Calculated properties

AgZnInSe$_3$ (Cm, no. 8) by r²SCAN+rVV10 => conduction-band effective mass along b 0.078 m0, electron effective mass in a direction tilted 28 degrees from the perpendicular to the ab plane 0.097 m0, effective mass m$_n$* for electrons 28° away from the a axis 0.10 m0
Ca2GeO4 (Fddd) by r2SCAN meta-GGA => conduction-band effective mass along b 0.41 m0, m$_e$* along a 0.44 m0, m$_e$*[001] 0.49 m0
AcI$_2$Br (Cmcm, no. 63) by r²SCAN+rVV10 => m$_e$* along a 0.86 m0, conduction-band effective mass along b 0.87 m0, m$_e$*[001] 1.3 m0
Ba$_2$TaMoN$_5$ (Cmc2$_1$, no. 36) by r2SCAN meta-GGA => m$_e$* along a 0.49 m0, m$_e$*[001] 8.4 m0, conduction-band effective mass along b 21 m0
Cd$_4$MnS$_5$ (R3m, no. 160) by r²SCAN+rVV10 => effective mass of conduction electrons within the a–b plane 0.20 m0, m$_e$*[001] 0.22 m0
MgPdPt$_2$O$_6$ (Cmmm, no. 65) by r2SCAN meta-GGA => m$_e$*[001] 1.6 m0, m$_e$* along a 3.2 m0, conduction-band effective mass along b 3.3 m0
beta-Ba$_3$Y(BO$_3$)$_3$ by r2SCAN meta-GGA => effective mass of conduction electrons within the a–b plane 1.5 m0, m$_e$*[001] 1.3 m0
SrPdUO$_6$ (P-31c, no. 163) by r2SCAN meta-GGA => effective mass of conduction electrons within the a–b plane 6.1 m0, m$_e$*[001] 16 m0
Sm$_2$Bi$_2$Ti$_3$O$_{12}$ (I4/mmm, no. 139) by r2SCAN meta-GGA => effective mass of conduction electrons within the a–b plane 0.46 m0
CuAmCl6 (C2/m) by r²SCAN+rVV10 => electron effective mass along [10−1] 0.87 m0, electron effective mass along [101] 3.2 m0, conduction-band effective mass along b 15 m0
monoclinic Br6K2NaPu (P21/c, #14) by r²SCAN+rVV10 => conduction-band effective mass along b 23 m0
Cu$_2$InCrO$_4$ (P-3m1, no. 164) by r²SCAN+U => effective mass of conduction electrons within the a–b plane 0.48 m0, m$_e$*[001] 0.82 m0